| compound | symmetry | functional | remark | net magnetization [μ_B/atom] |
|---|---|---|---|---|
| tetragonal BaLa9Al2N8 | P4mm | r2SCAN | the magnetic order is undecided | 0.05 |